First-principles data

1. triclinic Ga6InAsSb6 (P1), neutral interstitial As, supercell size: 42 atoms: r2SCAN calculated gap between filled and empty levels 0.000 eV
2. monoclinic CuBa2TeO6 (C2/m): PBE0-1/3 calculated gap between filled and empty levels 4.885 eV, largest spin moment on one atom 0.799 μB
3. stannite HgCu2GeS4, S-site Bi, 1/16 substitution: HSE06 calculated gap between filled and empty levels 0.000 eV
4. β-gallium(II) telluride, Ga-site Ni, 1/16 substitution: LDA calculated gap between filled and empty levels 0.000 eV
5. In4Ga4P3As5 (P3m1), Sn substituting for P (next to 3 Ga and 1 In), 1 in 9: LDA calculated gap between filled and empty levels 0.000 eV
6. stannite HgCu2SiTe4: WC calculated gap between filled and empty levels 0.059 eV
7. trigonal GaLaGe (P3m1): r2SCANh calculated gap between filled and empty levels 0.032 eV
8. trigonal MoW3S2Se4Te2 (P3m1), Se-site As (site 3 of 4), 1/12 substitution: HSE06+D3(BJ) calculated gap between filled and empty levels 0.000 eV
9. In7GaAs8 (I-4m2), Sn substituting for In (site 3 of 3), 1 in 14: SG4 calculated gap between filled and empty levels 0.000 eV
10. Hg7ZnTe8 (Amm2), Au substituting for Hg (site 2 of 4), 1 in 14: r2SCAN calculated gap between filled and empty levels 0.000 eV
11. 2H-MoS2 (P63/mmc), Er substituting for Mo, 1 in 8: rVV10 calculated gap between filled and empty levels 0.000 eV
12. triclinic Al2Ga6N3As5 (P1), N-site O (site 2 of 3), 1/6 substitution: HSE06 calculated gap between filled and empty levels 0.000 eV
13. wurtzite-stannite Cu2MgSiSe4, Mg-site Fe, 1/8 substitution: AM05 calculated gap between filled and empty levels 0.094 eV
14. trigonal Zn5HgS3Te3 (P3m1), Zn-site In (site 1 of 5), 1/15 substitution: r2SCAN calculated gap between filled and empty levels 0.000 eV
15. cubic Al2Ru3La5 (I213), Ru-site Mn, 1/12 substitution: PBEsol calculated gap between filled and empty levels 0.000 eV
16. orthorhombic BiRh2La5 (Fmmm), Bi-site Sb, 1/4 substitution: MS-B86bl calculated gap between filled and empty levels 0.000 eV